First-principles data

Compound & Space group & Case & Method & Remark & ⁶⁷Zn Fermi contact parameter a [MHz] & Zn-67 anisotropic HFCC A$_{dip}$ (A∥ = A$_{iso}$ + 2A_dip) [MHz] \\
\hline
wurtzite ZnO & P63mc & C on O's site, charge 0, spin 1, about C1 symmetry, nucleus: Zn with 3 O at 1.96 to 1.98 Å and 1 C at 2.05 Å, 2.05 Å from the atom with the most spin & r2SCAN on HSE06 geometries & the isotropic part lacks core polarization & 18.8 & 5.33 \\